Formula; Symmetry; System; Functional; Remark; Result; experiment
Ni6PdIr2Fe3; Pmm2, #25; under biaxial strain of -1.2% in the (001) plane; SevenNet-l3i5 (machine-learned potential); -; volume 12.1 A^3/atom; -
AlZr3O; Cmcm, #63; -; HSE12; -; calculated energy gap 0.00 eV; -
Ir3Co4Ru; Cm; -; PBEsol+DMFT; -; "largest long-lived d-shell local moment in the paramagnetic state 0.457 Bohr magnetons; highest instantaneous on-site magnetic moment of the d electrons 1.565 Bohr magnetons; quasiparticle mass renormalisation 1.543"; -
FeMg6S6O2; I4/mmm, #139; -; DFT-HSE06; -; maximum atom-resolved spin moment 2.254 Bohr magnetons; -
MnFe8Pt3Pd4; P4mm; -; DFT-HSE06; -; "DOS near E_F (about ±0.4 eV) 0.419 states/eV per atom; near-E_F spin polarization -52.68 %; maximum atom-resolved spin moment 3.932 Bohr magnetons"; -
ordered Hf0.5Zr0.5CoPtZn; P-4m2, #115; lattice parameters set to HfZrCo2Ni2Zn2 values; DFT-r2SCAN; -; "DOS near E_F (about ±0.2 eV) 0.264 states/eV per atom; near-E_F spin polarization 89.28 %; maximum atom-resolved spin moment 1.208 Bohr magnetons"; -
BaGeAs2O8; C2/m; -; DFT-PBEsol; -; calculated energy gap 2.87 eV; -
NiBaO3; P63mc, #186; under biaxial strain of +2% in the (10-10) plane; DFT (LDA); -; calculated min. direct gap 1.178 eV; -
antiperovskite SnSr3O; -; -; DFT (LDA); -; "longitudinal sound velocity v_l (polycrystalline) 4.687 km/s; isotropic aggregate V_S 2.899 km/s; Debye temperature from elastic constants 323.4 K"; -
Ti2SnPb3O9; P4/mmm, #123; at 1.5 GPa; DFT-HSE06; -; calculated energy gap 2.94 eV; -
ZrGeO4; I41/a; -1% biaxial strain in the (001) plane; HSEsol; -; calculated min. direct gap 5.996 eV; -
Cs4AuH3; Pmm2; -; TPSSh; doubtful: it includes the strain energy of another functional's geometry; energy difference ΔE with respect to the Pmmm ordered configuration 0.010 meV per atom; -
C4H6AuF6N2P; Pa-3; -; r²SCAN+D3(BJ); doubtful; reciprocal of the direction-averaged inverse hole effective mass 4.562 m_0; -
ZrBaO3; I4/mcm, #140; -; B3LYP; -; calculated energy gap 5.21 eV; ZrBaO3 (cubic perovskite, Pm-3m): band gap = 5.33 eV
WIn6O12; R-3, #148; +5.4% shear deformation between [1-100] and [0001]; DFT-r2SCAN; -; "average nearest-neighbor distance ⟨d_NN⟩ 2.024 angstrom; minimum first-shell coordination distance d_min of W 1.919 angstrom; longest W bond length in the first coordination shell 1.949 angstrom"; -
HfCs2F4I2; I4/mmm, #139; -; PET-MAD-S 1.6 (machine-learned potential); -; bulk modulus 12 GPa; -
SbAl3N4; Cm, #8; -; DFT-HSE06; -; calculated min. direct gap 2.631 eV; -
NaIn4I5; R-3m; +3.6% biaxial strain in the (0001) plane; PBE0; -; calculated energy gap 2.77 eV; -
C4H12Br6O4Ta2; P-1, #2; -; r²SCAN+D3(BJ); doubtful; reciprocal of the direction-averaged inverse hole effective mass 5.797 m_0; -
Al2Zn3Y; Cmmm, #65; -; DFT-r2SCAN; -; enthalpy of formation -0.31 eV atom⁻¹; -
ordered Cs2AuAs0.5P0.5; Amm2, #38; -0.8% [100] uniaxial strain; DFT-PBEsol; -; "reciprocal of the direction-averaged inverse hole effective mass 0.767 m_0; strain energy 0.103 meV per atom; longitudinal stress in uniaxial tension (+) or compression (−) -0.107 GPa"; -
NiPtCoCu3; P4mm, #99; -; SevenNet-l3i5 (machine-learned potential); -; softest optical mode frequency at q = 0 (negative if unstable) 76.85 cm^-1; -
SnFe2Ba3O9; P-3m1, #164; -; DFT-HSE06; -; maximum atom-resolved spin moment 3.722 Bohr magnetons; -
ordered MgSe0.5S0.5; P-4m2, #115; -1% [100] uniaxial strain; DFT-HSE06; -; volume 24.3 A^3/atom; -